r²SCAN gives a Ga atom (bonded to 4 O; 2.61 Å from the defect) at an O vacancy (charge 0; the missing O was bonded to 2 Ga and 1 Zn; nearest metals Zn at 1.4 Å, Ga at 1.6 Å, Ga at 2.6 Å, Ga at 3.2 Å and Zn at 3.5 Å) in amorphous InGaZnO4 (cooled at 3 K/ps) (remark: not checked against measurements; a learned potential made the glass; with the core hole its sign may differ) an initial-state Ga 1s binding energy relative to the average for gallium in the defect-free film of 0.12 eV and an initial-state ΔBE(Ga 1s) vs. the same atom without the defect of -0.04 eV.